Computed values

a-InGaZnO₄ (cooling rate 3 K/ps), Ga atom (bonded to 4 O at 1.82 to 1.86 Å), defect-free, quenched sample 3; HSE06 on r²SCAN geometries (remark: such values missed their lab check; a learned potential made the glass); quadrupole interaction constant C_Q of the ⁷¹Ga nucleus 12.2 MHz